formula & system & theory & remark & result \\
\hline
substitutional copper (Cu_Ga) with additional hydrogen near the a-SiO2/a-InGaZnO4 heterointerface & 2.8 Å into the a-InGaZnO4 from interface 1 & hybrid DFT (HSE06) & one site in one model; this method missed its lab check & isotropic Cu-63 hyperfine coupling of the atom with the most spin (charge state +1) -251.0 MHz \\
Cu on Ga's site near the interface of amorphous Al2O3 on amorphous InGa3Zn2O8 & 0.4 Å into the amorphous InGa3Zn2O8 from interface 1, at a site bonded to 4 O & hybrid DFT (HSE06) & one site in one model; this method missed its lab check & isotropic Cu-63 hyperfine coupling of the atom with the most spin (charge state -1) -256.3 MHz \\